When a Si vacancy (charge -1; spin moment 1 μB; 2.1 Å into the Si from the interface; nearest its centre are Si at 0.8 Å, Si at 2.1 Å and O at 2.2 Å) in a stack of SiO2 on Si(001) under 1.5% biaxial tension is calculated with PBEsol on HSE06 geometries (remark: atoms' shifts narrowly missed their lab check; one small model of the interface; atoms move off their sites), the initial-state Si 2p binding-energy shift caused by the defect (one atom 3.4 Å from the defect's centre) is -0.22 eV, the initial-state Si 2p binding-energy shift caused by the defect (one atom 3.6 Å from the defect's centre) is -0.33 eV, the initial-state Si 2p binding-energy shift caused by the defect (mean over 2 atoms 3.7 Å from the defect's centre) is -0.32 eV, the initial-state Si 2p binding-energy shift caused by the defect (one atom 3.8 Å from the defect's centre, the lower in value of 2 sorts there) is -0.40 eV, the initial-state Si 2p binding-energy shift caused by the defect (one atom 3.8 Å from the defect's centre, the higher in value of 2 sorts there) is 0.18 eV and the initial-state Si 2p binding-energy shift caused by the defect (one atom 3.9 Å from the defect's centre) is -0.60 eV.
We ran PBEsol on HSE06 geometries on a Ge vacancy (charge 0; 3.5 Å into the Si0.5Ge0.5 from the interface; nearest its centre are Si at 2.0 Å, Si at 2.0 Å and Ge at 2.1 Å) in a stack of pseudomorphic Si0.5Ge0.5 layer on the Si(001) substrate (remark: atoms' shifts narrowly missed their lab check; one small model of the interface) and found that its initial-state Si 2p binding-energy shift caused by the defect (one atom 2.0 Å from the defect's centre, the lower in value of 2 sorts there) is 0.34 eV, its initial-state Si 2p binding-energy shift caused by the defect (one atom 2.0 Å from the defect's centre, the higher in value of 2 sorts there) is 0.41 eV, its initial-state Ge 2p binding-energy shift caused by the defect (mean over 2 atoms 2.1 Å from the defect's centre) is 0.05 eV, its initial-state Si 2p binding-energy shift caused by the defect (mean over 2 atoms 3.5 Å from the defect's centre) is 0.30 eV, its initial-state Si 2p binding-energy shift caused by the defect (one atom 3.6 Å from the defect's centre) is 0.26 eV and its initial-state Ge 2p binding-energy shift caused by the defect (one atom 3.6 Å from the defect's centre) is 0.09 eV.
When an O vacancy with added NH (charge 0; 0.2 Å into the amorphous Si4O5N2 from the interface; nearest its centre are H at 0.5 Å, N at 0.5 Å and Si at 1.9 Å) in a stack of Si4O5N2 on Si(001) is calculated with PBEsol on HSE06 geometries (remark: atoms' shifts narrowly missed their lab check; one small model of the interface), the initial-state Si 2p binding-energy shift caused by the defect (mean over 2 atoms 3.8 Å from the defect's centre) is 0.00 eV and the initial-state N 1s binding-energy shift caused by the defect (one atom 4.0 Å from the defect's centre) is 0.07 eV.
When a Si dangling bond (backed by three N) with Al in place of the Si (charge -1; spin moment 1 μB; 2.1 Å into the amorphous Si3N4 from the interface; nearest its centre are Al at 0.0 Å, N at 1.8 Å and N at 1.9 Å) in a stack of Si3N4 with an overlayer of SiO2 is calculated with PBEsol on HSE06 geometries (remark: atoms' shifts narrowly missed their lab check; one small model of the interface), the initial-state Si 2p binding-energy shift caused by the defect (one atom 3.6 Å from the defect's centre) is -0.40 eV.
We ran PBEsol on HSE06 geometries on an O vacancy with added 2 H (charge 0; 1.0 Å into the amorphous SiO2 from the interface at the Si face (0001) of 4H-SiC; nearest its centre are H at 0.9 Å, H at 1.0 Å and Si at 1.7 Å) in a stack of SiO2/4H-SiC structure with polar interfaces (remark: atoms' shifts narrowly missed their lab check; one small model of the interface) and found that its initial-state Si 2p binding-energy shift caused by the defect (one atom 1.7 Å from the defect's centre) is -0.65 eV, its initial-state Si 2p binding-energy shift caused by the defect (one atom 1.8 Å from the defect's centre) is -0.61 eV, its initial-state O 1s binding-energy shift caused by the defect (one atom 2.3 Å from the defect's centre) is -0.03 eV, its initial-state O 1s binding-energy shift caused by the defect (one atom 2.5 Å from the defect's centre) is 0.05 eV, its initial-state C 1s binding-energy shift caused by the defect (one atom 2.7 Å from the defect's centre) is 0.27 eV and its initial-state C 1s binding-energy shift caused by the defect (one atom 2.8 Å from the defect's centre) is 0.15 eV.